First-principles data

vdW-DF3-opt2 gives the ZrPdNiSn (110) surface [F-43m] (6.8 Å thick) a N(E) within ~0.2 eV of E_F of 0.850 states/eV per atom.
DFT (PBEsol) predicts that CoPTe [Pmn21] has a N(E) within ~0.2 eV of E_F of 0.248 states/eV per atom, a G_VRH of 88.99 GPa, an isotropic Young's modulus in the Voigt–Reuss–Hill (VRH) scheme of 219.6 GPa, a ν (Hill average) of 0.234, a longitudinal acoustic velocity (polycrystalline average) of 5.933 km/s and a polycrystalline shear wave velocity of 3.496 km/s.